DFT results

Task: estimate the PET-OMAD-S (machine-learned potential) result for Y3Ag2In [P4/mmm].
Answer: lowest zone-center optical phonon frequency (negative if imaginary) 65.47 cm⁻¹

Q: What does DFT-HSE06 give for La2ScRhZn2 [I4/mmm]?
A: The atomic volume is 23.0 Å³ per atom.